| Formula | Space group | Case | Theory | Remark | Result |
|---|---|---|---|---|---|
| calcium aluminum nitride (Ca3AlN3) | #14 | Li substitutional on Ca (Li_{Ca}), site 4e at 0.35 0.72 0.8 | DD-RSH-CAM | further charges may be stable | transition level ε(+/0) measured from the VBM 0.39 eV; transition level ε(+/0) measured down from the CBM 3.64 eV; transition level ε(0/-) measured from the VBM 0.97 eV; transition level ε(0/-) measured down from the CBM 3.07 eV |
| cubic ZnIn2S4 | #227 | antisite S on the Zn sublattice (S_{Zn}) | DD-RSH-CAM | - | transition level ε(+/0) measured from the VBM 1.15 eV; transition level ε(+/0) measured down from the CBM 1.62 eV; transition level ε(0/-) measured from the VBM 1.80 eV; transition level ε(0/-) measured down from the CBM 0.97 eV; transition level ε(-/2-) measured from the VBM 2.23 eV; transition level ε(-/2-) measured down from the CBM 0.54 eV |
| WZ InP | - | Sn substitutional on In (Sn_{In}) | DFT-HSE06 | - | transition level ε(+/0) measured from the VBM 1.48 eV; transition level ε(+/0) measured down from the CBM 0.00 eV |
| zinc beryllium sulfide (Zn4BeS5) | #119 | S self-interstitial (S_{i}) | r2SCAN with HSE06 band edges | - | transition level ε(2+/+) measured from the VBM 0.42 eV; transition level ε(2+/+) measured down from the CBM 3.33 eV; transition level ε(+/0) measured from the VBM 1.12 eV; transition level ε(+/0) measured down from the CBM 2.64 eV; transition level ε(0/-) measured from the VBM 3.12 eV; transition level ε(0/-) measured down from the CBM 0.63 eV |
| Cu2MgGeTe4 | I-42m | Al on Ge's site | DFT-HSE06 | - | transition level ε(0/-) measured from the VBM 0.05 eV; transition level ε(0/-) measured down from the CBM 0.83 eV |
| β-Ga2O3 | - | vacancy–Sn defect pair (V_{Ga}–Sn_{Ga}) | DFT-HSE06 | Sn_Ga–v_Ga(+2) can rearrange into a lower defect; the host may rearrange around Sn_Ga–v_Ga(+2); Sn_Ga–v_Ga can rearrange into a lower defect | transition level ε(2+/0) measured from the VBM 1.28 eV; transition level ε(2+/0) measured down from the CBM 2.90 eV |
| Sr3P6O6N8 | #147 | N-site vacancy (V_{N}), site 6g at 0.03 0.33 0.39 | DD-RSH-CAM | further charges may be stable | transition level ε(+/-) measured from the VBM 4.09 eV; transition level ε(+/-) measured down from the CBM 3.28 eV; transition level ε(-/2-) measured from the VBM 5.42 eV; transition level ε(-/2-) measured down from the CBM 1.95 eV; transition level ε(2-/3-) measured from the VBM 5.95 eV; transition level ε(2-/3-) measured down from the CBM 1.42 eV |
| Mg3TeSe2 | Cc | Se vacancy, site 4a at 0.39 0.25 0.63 | DD-RSH-CAM | - | transition level ε(2+/0) measured from the VBM 2.24 eV; transition level ε(2+/0) measured down from the CBM 1.80 eV; transition level ε(0/-) measured from the VBM 3.62 eV; transition level ε(0/-) measured down from the CBM 0.42 eV |
| Bi2TeS2 | #160 | antisite Te on the Bi sublattice (Te_{Bi}), site 3a at 0 0 0 | DD-RSH-CAM | - | transition level ε(+/0) measured from the VBM 1.08 eV; transition level ε(+/0) measured down from the CBM 0.00 eV |
| Sr(SCN)2 | C2/c | Sr vacancy | r2SCAN with HSE06 band edges | further charges may be stable | transition level ε(-/2-) measured from the VBM 1.98 eV; transition level ε(-/2-) measured down from the CBM 3.03 eV |
| barium titanium antimonide (Ba4TiSb4) | #137 | Te substitutional on Sb (Te_{Sb}) | DFT-HSE06 | - | transition level ε(+/0) measured from the VBM 0.68 eV; transition level ε(+/0) measured down from the CBM 0.41 eV |
| niobium molybdenum oxide (Nb2MoO8) | #1 | Fe substitutional on Nb (Fe_{Nb}), site 1a at 0.37 0.13 0.26 | DD-RSH-CAM | - | transition level ε(-/2-) measured from the VBM 2.02 eV; transition level ε(-/2-) measured down from the CBM 2.34 eV |